crystal	space group	case	theory	result	experiment
Hg(IO3)2	P21/c	-	r2SCAN+rVV10	magnetic moment per atom 0.00 Bohr magnetons per atom	-
NdPdSb2	P4/nmm	(001) surface	r2SCAN	electron work function 4.69 eV	-
Ba4Pb2Mg11F34	P-1	temperature: 300	r2SCAN	lattice thermal conductivity along the most conductive direction at 300 K (r2SCAN) 1.69 W/m·K; direction-averaged phonon thermal conductivity of the isotopically pure crystal at 300 K from the Boltzmann transport equation with r2SCAN 1.57 W/m·K; 4ph scattering rate Γ_4ph normalised by the total rate for heat-carrying modes at 300 K (BTE with r2SCAN force constants) 9.3 %; r2SCAN BTE mean free path Λ_50 at 50% thermal conductivity accumulation at 300 K 21.2 nm; lattice thermal conductivity κ_a at 300 K from r2SCAN BTE calculations 1.52 W/m·K; b-axis lattice thermal conductivity at 300 K from the Boltzmann transport equation with r2SCAN 1.67 W/m·K	-
HfSi	Cmcm	-	r2SCAN	theoretical density 10.17 g/cm³; atomisation energy per atom 6.37 eV atom⁻¹; density of states at the Fermi level 0.219 per eV per atom	HfSi (FeB type, Pnma): density = 10.27 g/cm³